Calculations on monoclinic YRuAl11 in C2/m with r²SCAN yield a mean Bader effective charge QB of Y of 1.57 e, a mean Bader effective charge QB of Ru of -4.89 e and a mean Bader effective charge QB of Al of 0.30 e.